[transition-state theory on HSE06-D3(BJ)//r2SCAN+rVV10] amorphous SiO2 with 4.1×10¹⁴ OH/cm², reaction O-H* + Si3H8 → O-SiH(SiH3)2* + H2, 1.45 nm² cell, gas at 10 Pa (remark: not checked against measurements; one patch of a glass that a learned potential made; the slab has a lower form): log10 k_des (k_des in s⁻¹) for the gaseous product at 250 °C = 12.3
[ωB97M-V with measured sublimation enthalpies and rev-vdW-DF2's formation energy of the solid] reaction 3 Rh(C2H4)2Cp(g) + 2 Si2H6(g) → Rh3Si4(s) + 3 CpH(g) + 6 C2H4(g) + 9/2 H2(g) (remark: this method missed its lab check): reaction enthalpy at 298 K = -6.66 eV
[PBE0-D3(BJ)/SMD//B3LYP-D4] Sn–O bond cleavage in Sn(OH)3-OSn(OH)3 (a cluster model of SnO2) by F⁻ in aqueous solution, 2 further explicit waters, etchant at 1 mol/L, a path on which the metal first binds the new group (remark: this method missed its lab check; the change with temperature is unreliable; the metal has fewer neighbors than in many solids, so may react far more easily than its film; the metal may hold too few waters; ωB97M-V's barriers on metals are below measured ones; forms with a further bridge, which can be much lower, were left out): log10 of the pseudo-first-order Eyring rate constant per bond in s⁻¹ at 80 °C and 1 mol/L etchant = 6.7
[optB88-vdW//r2SCAN+rVV10] clean Mo(110), Mo(CO)6 adsorbed on a full inhibitor layer of 1,3-dimethylimidazol-2-ylidene (bound by IMe → C5H7N2* + ½ H2; 2.6 per nm²), 1.54 nm² cell (remark: not checked against measurements; the adsorbed precursor has a lower state, perhaps behind a barrier): molecular ΔE_ads (negative for binding) = -0.68 eV
[RPBE] 6-atom ruthenium cluster on the (111) surface of iridium, lowest form found, unreacted with the surface (remark: the same calculation in r2SCAN+rVV10 missed its lab check; the program warned about an electronic state): E_b = [n E_adatom/slab − E_cluster/slab − (n − 1) E_slab]/n = 0.72 eV, dissociation energy for loss of one atom as an isolated adatom = 1.21 eV, E/atom above the bulk metal = 0.96 eV, average energy per atom needed to remove all atoms of the cluster from the surface to vacuum as free atoms = 5.02 eV, dissociation energy into adsorbed 4-atom and 2-atom clusters = 1.45 eV, dissociation energy into adsorbed 3-atom and 3-atom clusters = 1.47 eV
[transition-state theory on CCSD(T)//PBE0-D3(BJ)] gas-phase reaction TeCl2 + NH3 → TeCl(NH2) + HCl (remark: not checked against measurements; the saddle lies below the separated products; the barrier from the reactants' complex may be much higher): log10 of the pseudo-first-order rate constant in s⁻¹ at 100 Pa of co-reactant and 200 °C = 0.0, log10 of the pseudo-first-order rate constant in s⁻¹ at 100 Pa of co-reactant and 300 °C = 0.4, log10 of the pseudo-first-order rate constant in s⁻¹ at 100 Pa of co-reactant and 400 °C = 0.7
[r²SCAN] 4H-silicon carbide, Si-on-C antisite paired with an interstitial O atom, 4H polytype, charge +2, C1 symmetry, local vibrational mode: the 4th highest of 5, mostly of atoms other than the defect's O and Si, in a phonon gap (remark: its lab check passed, but had no case like this): ν_harm = 686 cm^-1, ω_harm (defect ²⁸Si → ³⁰Si) = 685 cm^-1, harmonic vibrational frequency with carbon-13 substituted for carbon-12 at a neighbouring site 2.04 Å from the defect's silicon atom = 670 cm^-1
[r²SCAN] monoclinic hafnium oxide, Si-for-Hf substitution paired with an interstitial H atom, charge -1, C1 symmetry, local vibrational mode: the 5th highest of 6, a bend or wag of H across its bond to Si (remark: its lab check passed, but had no case like this): ν_harm = 909 cm^-1, ω_harm (defect ²⁸Si → ³⁰Si) = 906 cm^-1, ω_harm (¹⁶O→¹⁸O, one O at 1.63 Å from defect Si) = 888 cm^-1